First-principles data

We ran r²SCAN on an O atom (neighbours Ga at 1.82 Å (which has 3 O), Zn at 1.96 Å (4 O), In at 2.06 Å (4 O); 2.75 Å from the defect) at an O vacancy holding one H (charge 0; as H on metal; the missing O was bonded to 2 In and 1 Ga; nearest metals Ga at 1.8 Å, In at 2.2 Å, In at 2.4 Å, Ga at 3.3 Å and Zn at 3.3 Å) in low-density a-InGaZnO4 model with ρ = 4.75 g·cm⁻³ (remark: a learned potential made the glass; it may ionize in a larger cell; this form is never the stable one in HSE06) and found that its s-orbital spin population in the atom's PAW sphere is 0.007 electrons and its p-projected spin density integrated over the atomic PAW sphere is 0.026 electrons.